{"formula": "CaAg6Ga4", "sg": "P-6m2", "case": "Pt substituting for Ag (10-fold site), 1 in 18", "xc": "EV93", "density of electronic states g(E) within roughly 0.4 eV on either side of the Fermi level [states/eV per atom]": 0.368}